Simulation summary

Task: estimate the PET-MAD-S 1.6 (machine-learned potential) result for Ge1 Si5 [I-4m2, no. 119] ((110) plane strained biaxially by -1.5%) (remark: without LO-TO splitting).
Answer: top zone-centre optical mode 509 cm⁻¹

Q: What does PET-OMAD-S (machine-learned potential) give for N2 Pb1 Zn2 [P-3m1, no. 164] (remark: without LO-TO splitting)?
A: The top zone-centre optical mode is 393 cm⁻¹.

Task: estimate the PW91 result for hcp Ti (remark: without LO-TO splitting).
Answer: top zone-centre optical mode 186 cm⁻¹

Task: estimate the DFT-LDA result for L10 AuCu (ε_biax = +1% in the (001) plane, all other strains zero) (remark: without LO-TO splitting).
Answer: top zone-centre optical mode 200 cm⁻¹